Computed values

With r2SCAN shifted to the HSE06 gap, we obtain for CuCdPu2O8 (space group No. 65) a refractive index at 589 nm (along a) of 2.79, a refractive index at 589 nm (along b) of 2.41 and a refractive index at 589 nm (along c) of 3.67. Calculations on AgCoF3 (space group No. 12) with r2SCAN+U shifted to the HSE06 gap yield a refractive index at 589 nm (at 31° from c) of 1.66, a refractive index at 589 nm (along b) of 1.67 and a refractive index at 589 nm (at 20° from a) of 1.75. Calculations on La2Ag2O2SeS (space group No. 99) with r2SCAN shifted to the HSE06 gap yield a refractive index at 589 nm (across c) of 2.71 and a refractive index at 589 nm (along c) of 2.70. Calculations on Sr2P4O12·6H2O (space group P-1) with r2SCAN shifted to the HSE06 gap yield a refractive index at 589 nm (nearly perpendicular to the bc plane) of 1.54, a refractive index at 589 nm (at 8° from c) of 1.54 and a refractive index at 589 nm (at 15° from b) of 1.56.